First-principles data

| compound | symmetry | case | theory | remark | surface energy σ [J/m2] |
|---|---|---|---|---|---|
| AlScO3 | P21/m, #11 | (0 1 0)-oriented surface, 9.7 Å thick layer | GGA-PBEsol | - | 1.55 |
| Mg2MnSe3 | Imm2 | (100) surface, 6.3 Å film | HSE | not the ground state | 0.50 |
| BiAgSr2 | Fm-3m, #225 | (1 1 0)-oriented surface, 14.0 Å thick layer | GGA-PBEsol | - | 0.56 |
| PbHgO3 | R-3, #148 | (11-20)-oriented surface, 11.6 Å thick layer | LDA | doubtful: it includes the strain energy of another functional's geometry | 0.90 |